DFT results

Crystal; Space group; Method; Mean atomic volume [A^3/atom]
MgAl2; No. 63; r2SCAN; 17.8